Relaxed structures from a DFT study of Cu on Al's site at the Al core of the 90° Shockley partial in AlAs (F-43m)

They can include metastable forms and reference structures, such as a clean host or a free molecule. Learned potentials proposed many of the starting structures, and made any amorphous part.

The defect in the dipole's cell (Al287As288Cu), relaxed in r2SCAN:
576
Lattice="19.6482 -19.728 0.0167 22.0094 19.728 -0.0284 0 0 16.0645" pbc="T T T"
As 10.99 -10.292 0.017
As 17.981 -10.278 0.01
Al 20.303 -9.452 0.01
Al 27.206 -9.411 0.007
As 20.343 -6.989 0.015
As 27.231 -6.967 0.017
Al 15.709 -6.162 0.003
Al 22.665 -6.152 0.016
Al 29.547 -6.183 0.034
Al 8.669 -6.107 0.013
As 22.792 -3.69 0.018
As 29.608 -3.728 0.029
As 8.655 -3.609 0.014
Al 3.879 -2.858 0.001
Al 18.183 -2.883 0.007
Al 25.124 -2.852 0.022
Al 20.828 0.416 0.01
Al 13.744 0.506 0.009
As 7.651 2.944 -0.001
As 14.206 2.916 -0.005
As 21.142 2.867 0.006
Al 16.554 3.688 0.013
Al 23.491 3.707 0.013
As 16.688 6.141 0.014
As 30.64 6.113 0.013
As 23.616 6.171 0.007
As 9.846 6.306 0.002
Al 32.986 6.942 -0.006
Al 12.158 7.038 0.005
Al 19.001 6.975 0.009
Al 25.957 6.984 0.012
As 19.052 9.434 0.006
As 12.156 9.466 0.014
As 26.008 9.459 0
Al 14.474 10.217 0.016
Al 21.359 10.278 -0.003
Al 28.34 10.284 0.006
As 14.46 12.645 0.032
As 21.343 12.743 -0.014
As 28.347 12.77 -0.009
Al 16.74 13.492 -0.021
Al 23.654 13.574 -0.017
Al 30.628 3.629 0.059
Al 31.941 -3.02 0.165
As 32.493 -0.615 0.555
As 34.797 -0.624 1.693
As 22.07 19.312 1.934
As 16.998 -16.856 1.998
Al 19.307 -16.023 2
As 19.185 -13.564 2.01
As 26.065 -13.487 2
Al 14.475 -12.789 2.014
Al 21.492 -12.733 2.009
As 14.478 -10.3 2.012
As 21.46 -10.274 2.015
As 28.328 -10.211 2.022
Al 16.811 -9.462 2.019
Al 30.646 -9.467 2.032
Al 9.825 -9.443 2.03
Al 23.765 -9.432 2.016
As 16.853 -6.985 2.023
As 23.801 -6.976 2.021
As 30.638 -7.043 2.041
As 9.848 -6.943 2.023
Al 19.194 -6.164 2.022
Al 12.204 -6.148 1.988
Al 26.109 -6.137 2.026
As 12.285 -3.674 1.952
As 19.317 -3.698 2.025
As 26.22 -3.684 2.03
As 5.102 -3.65 2.018
Al 35.157 -3.048 1.98
Al 14.67 -2.861 2.002
Al 21.667 -2.861 2.024
Al 7.438 -2.791 2.032
As 14.978 -0.402 1.957
As 21.983 -0.408 2.007
As 28.845 -0.435 2.024
Al 17.352 0.412 1.985
Al 24.377 0.419 1.996
Al 39.362 0.418 1.955
Al 4.762 0.456 1.996
As 4.251 2.88 1.992
As 17.685 2.857 2.008
As 24.663 2.874 2.006
As 10.867 3.043 2.033
Al 34.178 3.551 1.997
Al 20.014 3.697 2.01
Al 27.05 3.655 2.027
Al 6.486 3.806 1.985
Al 13.201 3.771 2.039
As 27.126 6.134 2.011
As 34.15 6.058 1.99
As 13.263 6.209 2.024
As 20.146 6.156 2.012
Al 29.478 6.933 2.039
Al 15.58 6.979 2.026
Al 22.467 6.996 2.012
Al 8.693 7.093 1.997
As 15.607 9.421 2.031
As 29.509 9.428 2.012
As 22.52 9.462 2.005
Al 17.904 10.255 2.012
Al 24.843 10.291 2.004
As 17.878 12.709 2.005
As 24.838 12.764 1.993
Al 20.169 13.554 1.992
Al 27.163 13.599 1.997
As 20.07 16.013 1.973
Al 22.358 16.853 1.967
Al 32.958 -6.337 2.072
Al 28.547 -2.886 2.053
As 7.233 -0.307 2.052
Al 10.86 0.639 2.12
As 31.747 2.794 2.086
As 32.931 -3.941 2.155
Al 31.144 0.388 2.311
As 3.531 -0.411 3.947
As 38.144 -0.417 3.905
Al 35.663 0.341 3.871
As 20.461 -16.855 4.01
Al 22.748 -16.011 4.02
As 15.675 -13.599 4.016
As 22.639 -13.556 4.021
Al 17.999 -12.759 4.018
Al 24.924 -12.701 4.027
As 10.991 -10.312 4.029
As 17.981 -10.29 4.022
As 24.897 -10.252 4.028
Al 13.318 -9.453 4.024
Al 20.303 -9.456 4.024
Al 27.192 -9.411 4.032
As 13.349 -6.964 4.023
As 20.345 -6.992 4.026
As 27.214 -6.975 4.037
Al 22.667 -6.15 4.03
Al 29.525 -6.194 4.047
Al 8.686 -6.066 4.033
Al 15.695 -6.143 4.031
As 36.295 -3.755 4.027
As 15.79 -3.663 4.044
As 22.794 -3.692 4.029
As 8.712 -3.541 4.04
Al 3.832 -2.87 4.006
Al 11.17 -2.888 3.996
Al 18.167 -2.866 4.03
Al 25.125 -2.847 4.046
As 11.833 -0.504 3.973
As 18.429 -0.41 4.035
As 25.448 -0.403 4.032
Al 1.181 0.423 3.961
Al 20.815 0.416 4.011
As 35.435 2.807 3.983
As 14.302 2.877 4.018
As 21.152 2.867 4.012
As 7.537 3.053 4.021
Al 16.609 3.699 4.03
Al 23.502 3.698 4.014
Al 37.777 3.656 3.973
As 16.707 6.151 4.031
As 23.623 6.166 4.012
As 9.835 6.326 4.005
Al 32.983 6.916 4.01
Al 19.015 6.978 4.022
Al 25.963 6.983 4.013
Al 12.151 7.052 4.029
As 19.053 9.433 4.016
As 12.153 9.48 4.025
As 26.014 9.461 4.007
Al 14.472 10.23 4.047
Al 21.357 10.273 4.012
Al 28.349 10.29 4.014
As 21.332 12.734 3.999
As 28.363 12.783 4.002
Al 16.727 13.522 4.017
Al 23.639 13.561 3.995
As 23.537 16.022 3.977
Al 18.895 16.867 3.968
As 29.563 -3.767 4.071
Al 31.848 -2.956 4.132
As 32.285 -0.616 4.114
Al 14.09 0.426 4.076
Al 27.845 0.36 4.145
As 28.195 2.829 4.054
Al 30.609 3.58 4.122
Al 9.797 3.912 4.06
As 30.64 6.078 4.063
As 14.456 12.656 4.073
Al 8.089 0.676 4.22
Al 10.358 0.653 5.494
Al 39.335 0.405 5.917
As 16.97 -16.867 6.013
Al 19.285 -16.035 6.021
As 19.174 -13.573 6.028
As 26.056 -13.496 6.05
Al 14.499 -12.769 6.028
Al 21.482 -12.738 6.033
As 14.49 -10.29 6.029
As 21.453 -10.278 6.034
As 28.333 -10.211 6.038
Al 9.824 -9.453 6.035
Al 16.819 -9.459 6.029
Al 23.757 -9.432 6.037
Al 30.649 -9.449 6.046
As 9.843 -6.955 6.036
As 16.86 -6.988 6.029
As 23.795 -6.977 6.04
Al 19.196 -6.165 6.032
Al 12.189 -6.124 6.045
Al 26.103 -6.133 6.043
As 5.024 -3.714 6.013
As 19.315 -3.702 6.032
Al 21.657 -2.865 6.03
Al 35.149 -2.909 6.034
Al 7.33 -2.837 6.018
As 34.91 -0.458 6.02
As 6.791 -0.42 6.009
As 21.927 -0.411 6.024
Al 4.513 0.42 6.019
Al 24.282 0.426 6.015
As 4.209 2.876 6.02
As 17.714 2.855 6.037
As 24.635 2.879 6.03
As 10.96 2.988 5.977
Al 34.241 3.617 6.03
Al 20.035 3.69 6.028
Al 27.012 3.687 6.037
Al 6.455 3.789 6.048
Al 13.249 3.767 6.027
As 34.185 6.102 6.015
As 13.282 6.207 6.019
As 20.155 6.152 6.027
As 27.108 6.157 6.03
Al 29.463 6.945 6.049
Al 15.591 6.99 6.041
Al 22.473 6.983 6.022
Al 8.689 7.086 6.018
As 22.514 9.447 6.017
As 29.503 9.432 6.026
Al 17.913 10.252 6.024
Al 24.833 10.266 6.015
As 17.887 12.699 6.013
As 24.808 12.731 6.003
Al 20.17 13.561 6.004
Al 27.127 13.552 6.002
As 20.063 16.021 5.979
Al 22.352 16.858 5.982
As 22.071 19.32 5.95
As 30.65 -7.019 6.053
Al 32.955 -6.251 6.093
As 32.925 -3.826 6.145
As 26.218 -3.691 6.053
As 12.253 -3.634 6.071
Al 14.652 -2.819 6.076
Al 28.52 -2.794 6.06
As 29.084 -0.441 6.075
Al 17.328 0.412 6.091
As 31.903 2.754 6.132
As 15.613 9.43 6.051
As 14.945 -0.362 6.214
Al 32.492 0.322 6.29
As 10.173 -0.432 7.695
Al 27.754 0.37 7.9
Al 36.045 0.398 7.937
As 20.451 -16.86 8.036
Al 22.739 -16.019 8.047
As 15.688 -13.574 8.04
As 22.638 -13.56 8.044
Al 18.009 -12.747 8.04
As 10.984 -10.312 8.045
As 17.981 -10.282 8.039
As 24.9 -10.243 8.049
Al 13.316 -9.466 8.04
Al 20.301 -9.453 8.042
Al 27.199 -9.405 8.044
As 13.36 -6.982 8.037
As 20.337 -6.991 8.043
As 27.227 -6.964 8.049
Al 8.612 -6.168 8.039
Al 15.707 -6.167 8.043
Al 22.655 -6.152 8.043
As 36.312 -3.792 8.012
As 8.529 -3.705 8.029
As 22.766 -3.694 8.045
Al 3.83 -2.876 8.028
Al 18.184 -2.882 8.049
Al 10.836 -2.816 7.957
Al 25.088 -2.847 8.034
As 25.377 -0.4 8.031
As 38.358 -0.434 7.996
Al 1.159 0.415 8.029
Al 7.905 0.395 8.011
Al 20.82 0.416 8.044
As 28.166 2.831 8.039
As 35.489 2.825 8.035
As 7.625 2.87 7.989
As 21.148 2.866 8.047
As 14.373 3.007 8.042
Al 23.492 3.701 8.04
Al 37.807 3.691 8.011
Al 9.849 3.828 7.973
Al 16.661 3.756 8.045
As 16.74 6.195 8.045
As 23.612 6.163 8.038
As 9.839 6.26 7.998
Al 32.971 6.918 8.019
Al 12.149 7.031 8.02
Al 19.04 7.002 8.037
Al 25.949 6.974 8.039
As 25.99 9.441 8.029
As 12.153 9.461 8.024
As 19.066 9.453 8.034
Al 28.322 10.249 8.033
Al 21.368 10.281 8.025
As 21.334 12.74 8.013
As 28.302 12.72 8.016
Al 16.738 13.497 8.022
Al 23.64 13.561 8.011
As 23.535 16.022 7.994
Al 18.918 16.829 8.005
Al 24.921 -12.692 8.054
Al 29.541 -6.179 8.059
As 15.822 -3.7 8.05
As 29.595 -3.734 8.062
As 3.514 -0.419 8.081
As 18.476 -0.431 8.073
Al 30.583 3.564 8.087
As 30.63 6.067 8.051
Al 14.463 10.244 8.056
As 14.444 12.682 8.086
Al 31.914 -3.017 8.215
Al 13.882 0.62 8.298
As 32.434 -0.61 8.685
Al 11.53 0.677 9.38
As 34.751 -0.613 9.757
As 12.22 -3.566 9.941
As 17.007 -16.852 10.039
Al 19.312 -16.02 10.049
As 19.185 -13.563 10.048
As 26.082 -13.545 10.039
Al 14.471 -12.793 10.047
As 14.474 -10.306 10.049
As 21.455 -10.275 10.05
As 28.333 -10.237 10.04
Al 16.809 -9.472 10.049
Al 30.653 -9.489 10.048
As 9.844 -6.951 10.04
Al 12.179 -6.076 10.006
As 5.043 -3.693 10.039
As 26.18 -3.698 10.046
Al 35.161 -3.034 10.023
Al 14.655 -2.84 10.038
As 28.746 -0.449 9.982
Al 24.265 0.437 10.03
Al 39.412 0.428 10.01
As 4.265 2.869 10.028
As 10.95 3.011 9.961
Al 34.186 3.557 10.03
Al 6.534 3.729 9.996
Al 27.022 3.676 10.048
Al 13.213 3.854 10.003
As 34.139 6.058 10.025
As 20.152 6.152 10.048
As 13.286 6.276 10.042
Al 15.601 7.009 10.048
Al 22.467 6.99 10.045
Al 8.704 7.062 10.003
As 29.507 9.42 10.042
As 22.514 9.453 10.037
Al 17.918 10.261 10.044
Al 24.833 10.276 10.035
As 17.891 12.71 10.038
As 24.815 12.743 10.023
Al 20.181 13.55 10.028
Al 27.136 13.565 10.023
As 20.084 16.006 10.012
Al 22.37 16.847 10.012
As 22.097 19.307 10.029
Al 21.49 -12.734 10.051
Al 9.824 -9.447 10.053
Al 23.758 -9.434 10.054
As 30.648 -7.066 10.051
As 16.854 -7.001 10.054
As 23.787 -6.98 10.052
Al 32.946 -6.292 10.137
Al 19.19 -6.174 10.054
Al 26.095 -6.152 10.052
As 19.31 -3.711 10.062
Al 21.649 -2.866 10.054
Al 28.496 -2.907 10.053
Al 7.363 -2.85 10.057
As 21.921 -0.412 10.062
Al 4.694 0.429 10.08
Al 17.396 0.402 10.109
As 31.741 2.759 10.149
As 17.704 2.853 10.063
As 24.638 2.883 10.056
Al 20.022 3.693 10.059
As 27.112 6.147 10.052
Al 29.471 6.926 10.062
As 15.619 9.445 10.057
As 7.088 -0.386 10.166
As 15.065 -0.416 10.17
As 32.903 -3.865 10.254
Al 31.016 0.384 10.421
As 11.143 -0.307 11.729
As 38.175 -0.423 11.934
Al 35.773 0.404 11.858
As 15.683 -13.581 12.05
Al 24.94 -12.731 12.049
Al 13.31 -9.433 12.045
As 13.336 -6.937 12.029
Al 8.671 -6.103 12.05
As 29.482 -3.906 12.045
As 36.313 -3.766 12.05
As 8.673 -3.606 12.037
Al 11.054 -2.775 11.971
As 25.349 -0.409 12.049
Al 1.226 0.427 12.049
Al 27.672 0.406 11.972
Al 13.722 0.475 12.046
As 35.465 2.846 12.014
As 7.686 2.929 12.001
As 14.214 2.9 12.027
Al 16.551 3.679 12.048
Al 37.807 3.683 12.007
Al 9.904 3.88 12.004
As 9.856 6.303 12.005
Al 32.98 6.931 12.039
Al 12.157 7.066 12.05
As 19.055 9.423 12.048
As 26.005 9.462 12.045
Al 21.359 10.266 12.046
Al 28.34 10.284 12.042
As 21.341 12.728 12.036
As 28.348 12.77 12.029
Al 16.742 13.509 12.049
Al 23.647 13.558 12.034
As 23.555 16.021 12.022
Al 18.912 16.852 12.002
As 20.488 -16.854 12.053
Al 22.781 -16.02 12.053
As 22.648 -13.566 12.056
Al 18.006 -12.751 12.052
As 10.986 -10.3 12.061
As 17.981 -10.287 12.055
As 24.892 -10.283 12.056
Al 20.301 -9.459 12.057
Al 27.187 -9.46 12.054
As 20.34 -6.998 12.059
As 27.183 -7.029 12.059
Al 29.504 -6.317 12.06
Al 15.696 -6.158 12.058
Al 22.657 -6.157 12.059
As 15.791 -3.691 12.06
As 22.771 -3.699 12.061
Al 3.853 -2.878 12.055
Al 18.167 -2.88 12.067
Al 25.092 -2.864 12.054
As 3.583 -0.417 12.08
As 18.482 -0.429 12.121
Al 20.832 0.418 12.091
Al 8.415 0.569 12.058
As 28.181 2.838 12.077
As 21.144 2.869 12.071
Al 23.488 3.71 12.061
As 16.693 6.135 12.055
As 30.633 6.093 12.097
As 23.615 6.173 12.057
Al 19.004 6.966 12.052
Al 25.953 6.99 12.054
As 12.155 9.49 12.057
Al 14.477 10.224 12.073
As 14.468 12.651 12.101
Al 30.607 3.603 12.151
Al 31.705 -3.043 12.251
As 31.168 -0.626 12.756
As 28.885 -0.605 13.846
Cu 10.624 0.713 13.795
As 34.856 -0.483 13.887
As 16.987 -16.858 14.045
Al 12.182 -6.092 14.046
As 12.22 -3.592 14.026
Al 35.145 -2.943 14.036
As 7.215 -0.364 14.031
Al 4.763 0.449 14.045
Al 39.346 0.417 13.958
As 4.299 2.88 14.037
As 10.885 3.019 14.022
Al 6.566 3.746 14.021
Al 13.151 3.795 14.031
As 34.196 6.142 14.044
Al 8.723 7.061 14.033
As 17.899 12.691 14.045
As 24.834 12.753 14.043
Al 20.181 13.556 14.038
Al 27.16 13.581 14.04
As 20.082 16.019 14.014
Al 22.371 16.857 14.022
As 22.073 19.316 13.995
Al 19.304 -16.03 14.053
As 19.177 -13.57 14.062
As 26.097 -13.533 14.057
Al 14.511 -12.745 14.058
Al 21.486 -12.742 14.061
As 14.492 -10.271 14.05
As 21.449 -10.283 14.066
As 28.341 -10.234 14.067
Al 16.824 -9.456 14.062
Al 30.655 -9.469 14.089
Al 9.826 -9.44 14.072
Al 23.754 -9.447 14.06
As 16.865 -6.99 14.061
As 23.777 -6.995 14.068
As 30.647 -7.04 14.093
As 9.845 -6.942 14.064
Al 32.958 -6.292 14.116
Al 19.201 -6.17 14.067
Al 26.087 -6.186 14.071
As 5.095 -3.671 14.058
As 19.323 -3.711 14.067
As 26.154 -3.739 14.07
Al 28.474 -3.024 14.052
Al 14.621 -2.859 14.063
Al 21.666 -2.868 14.074
Al 7.434 -2.841 14.051
As 14.832 -0.392 14.075
As 21.968 -0.416 14.085
Al 17.274 0.413 14.081
Al 24.306 0.439 14.077
As 17.652 2.852 14.067
As 24.637 2.888 14.069
Al 19.995 3.689 14.07
Al 27.007 3.694 14.064
Al 34.277 3.673 14.059
As 20.137 6.15 14.066
As 13.271 6.228 14.056
As 27.111 6.162 14.064
Al 15.584 6.979 14.063
Al 22.461 6.989 14.064
Al 29.46 6.969 14.081
As 15.619 9.415 14.075
As 22.517 9.454 14.057
As 29.502 9.452 14.058
Al 17.916 10.243 14.055
Al 24.84 10.282 14.054
As 32.926 -3.862 14.168
As 31.941 2.824 14.159
Al 32.62 0.435 14.396
Al 35.978 0.378 15.876
As 13.361 -6.972 16.041
As 36.309 -3.792 16.024
As 25.528 -0.406 16.017
As 38.303 -0.436 15.987
As 11.024 -0.306 15.958
Al 1.215 0.425 16.033
Al 27.933 0.414 16.018
Al 8.257 0.563 16.035
As 35.483 2.817 16.048
As 28.223 2.86 16.044
Al 37.805 3.687 16.037
Al 9.867 3.891 16.013
As 23.57 16.041 16.032
Al 18.913 16.83 16.021
As 20.483 -16.854 16.056
Al 22.777 -16.017 16.055
As 15.686 -13.574 16.068
As 22.652 -13.559 16.065
Al 18.008 -12.745 16.072
Al 24.935 -12.694 16.051
As 24.906 -10.245 16.066
Al 13.323 -9.454 16.063
As 15.815 -3.694 16.057
Al 11.024 -2.806 16.061
As 3.622 -0.394 16.05
As 18.466 -0.43 16.056
